| formula | space group | system | method | remark | result |
|---|---|---|---|---|---|
| LiCuIn2Se2S2 | C2 | - | r²SCAN | - | directional harmonic mean hole mass ⟨1/m_h*⟩⁻¹ 0.458 m0 |
| CaMgCu2Al2 | P-3m1 | - | SevenNet-0 (machine-learned potential) | - | volume 18.6 Å³ per atom |
| Li2HPS4 | P1 | -2% uniaxial strain along [100] | HSE06 | - | lattice parameter c 6.408 Å; ρ_calc 1.897 g/cm3; mean nearest-neighbour distance 1.945 Å; mean ε_trans 0.826 % |
| Y3SnN | Pm-3m | - | r²SCAN | doubtful: two programs disagree under PBEsol | volume 22.0 Å³ per atom |